| crystal | system | functional | remark | energy stored in the relaxed damage [eV] |
|---|---|---|---|---|
| aluminum(III) oxide (Al₂O₃) | Al primary knock-on atom (PKA), corundum lattice, primary knock-on atom with 6 bonds to O, 190-atom simulation cell at 0 K, initial velocity along [0.22 -0.47 0.25 1], 41° off the direction of a bond partner, impact parameter 0.7 Å for the Al atom 2.6 Å ahead, one run at a recoil energy of 39.1 eV | PBEsol on r²SCAN geometries | not checked against measurements | 3.70 |
| diantimony tritelluride (Sb₂Te₃) | Sb primary knock-on atom (PKA), quintuple-layer tetradymite, 6 bonded Te, 140 atoms at 0 K with the r2SCAN+rVV10 lattice, PKA direction roughly 3° from [10-10], 42° from pointing at a bonded neighbour, its line passing 2.1 Å from the Te atom 2.4 Å ahead, a single 9.95 eV recoil event | HSE06 on r²SCAN geometries | not checked against measurements | 0.98 |
| disilicon dinitride oxide (Si₂N₂O) | Si primary knock-on atom (PKA), sinoite structure with axes ordered c < b < a, struck atom with 3 N and 1 O neighbours, 200-atom supercell at 0 K, kicked along [-1 0.3 -0.33], 23° from pointing at a bonded neighbour, on a path that misses the O atom 1.5 Å ahead by 0.6 Å, one trajectory after a 32.6 eV recoil | r2SCAN meta-GGA | not checked against measurements | 7.42 |
| tungsten(IV) sulfide (WS₂) | S primary knock-on atom (PKA), 2H polytype (3 W neighbours), 150-atom box at 0 K on the r2SCAN+rVV10 lattice, knock-on velocity parallel to [-0.18 -0.82 1 0.12], 50° from head-on at a bonded neighbour, clearing the W atom 3.9 Å ahead by 0.8 Å, single 11.9 eV knock-on run | RPBE on r²SCAN geometries | not checked against measurements | 5.90 |